First-principles data

## LaFeO3 [Imma]
MACE-MPA-0 (machine-learned potential) results
energy relative to the P4/mbm structure: -34.16 meV/atom